## zinc-blende GaAs, (N_As + V_As) complex, charge -1, atom: As with 4 Ga at 2.43 to 2.54 Å, 3.9 Å from the defect
PBEsol ΔSCF on r2SCAN geometries results
remark: such values missed their lab check; one k-point can split like atoms by about 0.3 eV
core-level As 3d binding-energy shift (relative to the perfect crystal): -0.41 eV

## Al2O3 on As-terminated In0.5Ga0.5As(001), As atom (bonded to 1 Al at 2.44 Å, 1 As at 2.49 Å, 1 Ga at 2.59 Å and 1 In at 2.70 Å; 4.8 Å from the defect's centre; 1.1 Å into the In0.5Ga0.5As from the interface) at a regular As-As bond with added H (charge +1; 1.4 Å into the In0.5Ga0.5As from the interface) in a stack
r2SCAN ΔSCF on HSE06 geometries results
remark: atoms' shifts narrowly missed their lab check; one small model of the interface; the alloy is an ordered stand-in
core-level As 3d binding-energy shift (relative to the same atom without the defect): 1.10 eV

## diamond cubic Si, (As_Si + F_i) complex, charge 0, atom: As with 4 Si at 2.41 to 2.63 Å, part of the defect
PBEsol ΔSCF on r2SCAN geometries results
remark: such values missed their lab check; one k-point can split like atoms by about 0.3 eV
core-level As 3d binding-energy shift (relative to As on Si's site at charge +1): -0.67 eV